compound	symmetry	case	functional	⁶⁹Ga quadrupole coupling constant [MHz]	Voronoi spin population of the atom [electrons]
wurtzite GaN	P63mc	interstitial N, charge 0, spin 1/2, about Cs symmetry, nucleus: Ga with 4 N at 1.88 to 1.94 Å, 1.88 Å from the atom with the most spin	r2SCAN on HSE06 geometries	20.9	-0.005